compound, case, functional, effective coordination number of N, "d_mean(N), bond length [Å]"
zinc blende GaN co-doped with 8.33% Mg and 8.33% Ge on the cation sites, "σ = 0, single SQS configuration, Ga40Mg4Ge4N48", r2SCAN+rVV10, 3.9, 1.943
zinc blende GaN co-doped with 16.7% Mg and 16.7% Sn on the cation sites, "σ = 0, single SQS configuration, Ga32Mg8Sn8N48", r2SCAN+rVV10, 3.9, 1.985